First-principles data

[r2SCAN+rVV10] hydroxylated monoclinic HfO2(001), with 7.6 bridging OH per nm², surface O atom (bonded to 2 Hf, and to Si of the adsorbate; level with the adsorbate-free surface's top heavy atom) beside the adsorbed product of the step O-H* + SiMe3(NMe2) → O-SiMe3* + HNMe2, coverage 0.95 per nm² (remark: the product may have lower forms): shortest O–Hf bond length = 2.13 Å, O-Hf bond length (max) = 2.19 Å, length of the O-Si bond to the adsorbed species = 1.66 Å